Calculations on rhombohedral Mg<sub>2</sub>Ga<sub>3</sub>AlO<sub>8</sub> (R-3m) with DFT-PBEsol yield a hole mass (harmonic mean over directions) of 1.408 m_e.

With WC, we obtain for Ta3AsP2 (Cm) (remark: doubtful: it includes the strain energy of another functional's geometry) an energy of formation of -0.87 eV/atom.